DFT results

crystal  symmetry  case  method  remark  result  expt.
orthorhombic Cd₃SnSe₂Te₂  Pmmm  -  PBE  -  DOS near EF (about ±0.2 eV) 0.165 states/eV per atom  -
tetragonal GdCuAl₃  I4mm  -  PW91  -  DOS near EF (about ±0.2 eV) 0.283 states/eV per atom; near-EF spin polarization -16.55 %; largest atomic spin magnetic moment 6.981 Bohr magnetons  -
cubic PtSi  P2₁3  -  LDA  -  DOS near EF (about ±0.2 eV) 0.241 states/eV per atom  -
InTe  C2/m  at 1.5 GPa  PBE+D3(BJ)  -  DOS near EF (about ±0.2 eV) 0.311 states/eV per atom; average vF 5.954 10⁵ m/s  -
hexagonal ordered Ta₀.₄Nb₀.₆N  P6̄m2  +2.4% biaxial strain parallel to (0001)  PBE  doubtful  DOS near EF (about ±0.2 eV) 0.096 states/eV per atom  -
L12 AuCu₃  Pm3̄m  -  PW91  -  DOS near EF (about ±0.2 eV) 0.292 states/eV per atom; arithmetic mean of the Voigt and Reuss shear moduli 45.82 GPa; Young's modulus (Voigt–Reuss–Hill average) 125.1 GPa; elastic tensor component C11 184.5 GPa; elastic tensor component C12 140.5 GPa; elastic tensor component C44 74.50 GPa  C11 = 190.7 GPa (single crystal), C12 = 138.3 GPa (fcc, single crystal, ordered), C44 = 66.3 GPa (fcc, single crystal, ordered); AuCu3 (fcc, Fm-3m): Young's modulus = 114.74 GPa (polycrystal)
cubic AgSn₃  Pm3̄m  under +4.5% shear between [001] and [110]  PBE  doubtful  DOS near EF (about ±0.2 eV) 0.396 states/eV per atom; energy relative to the unstrained structure 2.471 meV per atom  -
trigonal Pt₃SSe₅  P3m1  +1% biaxial strain parallel to (0001)  PBE+D3(BJ)  -  DOS near EF (about ±0.2 eV) 0.226 states/eV per atom; energy relative to the unstrained structure 2.196 meV per atom; average in-plane stress (σxx + σyy)/2 (tensile > 0) 1.908 GPa  -
tetragonal SrCo₂ZrO₆  P4/mmm  under 12 GPa  AM05  doubtful  DOS near EF (about ±0.2 eV) 0.456 states/eV per atom  -
tetragonal Pb₂CGe  P4̄m2  -  PBE  -  DOS near EF (about ±0.2 eV) 0.311 states/eV per atom; arithmetic mean of the Voigt and Reuss shear moduli 14.39 GPa; Young's modulus (Voigt–Reuss–Hill average) 39.26 GPa; elastic tensor component C11 60.47 GPa; elastic tensor component C12 50.74 GPa; elastic tensor component C13 38.70 GPa  -
Ti  P6/mmm  -  r2SCAN  -  DOS near EF (about ±0.2 eV) 0.799 states/eV per atom  -
L12 TiPd₃  -  -  r2SCAN+rVV10  doubtful  DOS near EF (about ±0.2 eV) 0.301 states/eV per atom  -